Simulation summary

Cd2SnS2Se (P3m1), neutral S-on-Sn antisite, 24-atom cell; LDA; theoretical energy gap between occupied and unoccupied states 0.019 eV
CdZn₂Te₃ (Cc, no. 9), Tl substitutional on Cd, 1 in every 6 substituted; r2SCAN+D3(BJ)-ATM (remark: doubtful: the moment doesn't fit the electron count, so bands are partly filled on this k-mesh); total magnetic moment per cell 0.889 μ_B; largest local spin magnetic moment μ_spin 0.154 μ_B
Hf4MoC3N2 (R-3m), neutral C vacancy (next to 6 Hf), 30-atom cell; HSE06; density of states N(E) averaged over approximately EF ± 0.4 eV 0.241 states/eV per atom
CuHg2GaS4 (I-4), Al substituting for Hg (site 1 of 2), 1 in 8; r2SCAN+rVV10; ΔE_sub -1.20 eV
Sc₄ZrAg₅(110) surface (P4/mmm, no. 123), slab thickness = 9.5 Å; LDA; density of states N(E) averaged over approximately EF ± 0.2 eV 1.103 states/eV per atom
BaCdS₂(001) surface (Pnma, no. 62), slab thickness = 20.7 Å; PBEsol; average nearest-neighbor distance ⟨dNN⟩ 2.639 Å; separation of the film's two opposite outermost atomic planes 19.92 Å; closest atom–atom distance 2.447 Å
Cu₄Cd₃SnBi₄ (P4̄3m, no. 215); PBEsol; theoretical density 9.526 g/cc; average nearest-neighbor distance ⟨dNN⟩ 2.792 Å; unit cell dimension a 6.459 Å; mean interatomic distance between tin and its 4 nearest neighbouring atoms 2.783 Å; mean interatomic distance between cadmium and its 4 nearest neighbouring atoms 2.802 Å
PdRhRu₁₂ (P2/m, no. 10); HSE06; E_form 0.15 eV atom⁻¹
SrCo₂Ga₃ (Cmcm, no. 63), Fe substitutional on Co, 1 in every 8 substituted; HSE06 (remark: doubtful: it includes the strain energy of another functional's geometry); ΔE_sub -5.27 eV
AlB2P3 (P3m1), neutral Al vacancy (site 2 of 2), 36-atom cell; PBEsol; density of states N(E) averaged over approximately EF ± 0.4 eV 0.138 states/eV per atom
Pd₂Au₂Al (I4/mmm, no. 139); SOGGA; density of states N(E) averaged over approximately EF ± 0.4 eV 0.311 states/eV per atom
2H-YCuO₂, Si substitutional on Cu, 1 in every 8 substituted; sX-LDA; theoretical energy gap between occupied and unoccupied states 0.782 eV; total magnetic moment per cell 1 μ_B; largest local spin magnetic moment μ_spin 0.130 μ_B
Cs₂CdS₂ (Ibam, no. 72), Zn substitutional on Cd, 1 in every 6 substituted; MACE-MPA-0+D3(BJ) (machine-learned potential); ΔE_sub -0.23 eV
Zr₂VS₄Te₂ (Cm, no. 8), neutral interstitial Li, 27-atom simulation cell; r2SCAN+D3(BJ); density of states N(E) averaged over approximately EF ± 0.4 eV 0.316 states/eV per atom; spin polarization ratio near the Fermi energy 61.10 %; total magnetic moment per cell 5.003 μ_B; largest local spin magnetic moment μ_spin 1.649 μ_B
CdGa4O7 (C2/c), Hg substituting for Ga (site 2 of 2), 1 in 8; HSE06 (remark: doubtful: it includes the strain energy of another functional's geometry); ΔE_sub 6.72 eV
Sc₈As₃Te₄S (R3̄m, no. 166), neutral interstitial H, vs. pure elements, 32 atoms/cell; r2SCAN+SOC; E_form 0.51 eV
Sc₂NiAg (P4/mmm, no. 123); PBEsol; density of states N(E) averaged over approximately EF ± 0.2 eV 0.736 states/eV per atom; Fermi velocity averaged over the Fermi surface 4.826 10⁵ m/s
Hf2Zr3N4 (P-3m1); SevenNet-l3i5 (machine-learned potential) (remark: doubtful: the cell is unstable against strain in DFT); bulk modulus B0 218 GPa
CaHfS3 (Pnma), (100) surface, 3.5 Å film; r2SCAN+SOC (remark: doubtful: it includes the strain energy of another functional's geometry); surface energy γ 1.05 J/m2
Hf₄VN₄(110) surface (I4/m, no. 87), slab thickness = 9.8 Å; r2SCAN+SOC; density of states N(E) averaged over approximately EF ± 0.2 eV 0.445 states/eV per atom
NiAuZn₃(010) surface (P2₁/m, no. 11), slab thickness = 3.7 Å; PBEsol; density of states N(E) averaged over approximately EF ± 0.2 eV 0.442 states/eV per atom
FeNb₂O₆(001) surface (C2/m, no. 12), slab thickness = 6.0 Å; PBEsol; E_vac − E_CBM 3.31 eV
HfZrTa₂Te₈ (P3̄m1, no. 164), S substitutional on Te (site 1 of 4), 1 in every 24 substituted; HSE06+D3(BJ); density of states N(E) averaged over approximately EF ± 0.4 eV 0.397 states/eV per atom
CaFeCoC2 (I-4m2); r2SCAN+rVV10; theoretical band-gap energy 0.00 eV
ReSSe (I-4m2), neutral H interstitial, 24-atom cell; r²SCAN; largest host-atom relaxation distance 0.138 Å
Ba₄AlIn₃Sn₄H₄ (P3m1, no. 156); MACE-MPA-0 (machine-learned potential); bulk modulus B0 35 GPa
Sc6NiZn5 (Cmmm), neutral Sc vacancy (next to 1 Ni, 6 Sc and 7 Zn), 36-atom cell, from the pure elements; HSE06 (remark: doubtful: it includes the strain energy of another functional's geometry); E_form 2.26 eV
TiMoN(110) surface (I4₁md, no. 109), slab thickness = 7.4 Å; LDA; work function Φ 3.82 eV
YAl₃O₆, (100) thin film, about 10 Å thick, orientation given in the ordered crystal's axes, with lutetium in place of the outermost aluminum; MS1; E_vac − E_CBM 1.23 eV
Sc₂AsSb(112̄0) surface (R3̄m, no. 166), slab thickness = 7.9 Å; PBEsol; density of states N(E) averaged over approximately EF ± 0.2 eV 0.306 states/eV per atom
CaGe3, (101) film, about 13 Å thick; PBEsol; work function Φ 4.14 eV
La₂CuSi₂ (C2/m, no. 12); PBEsol; elastic Debye temperature θD 332.7 K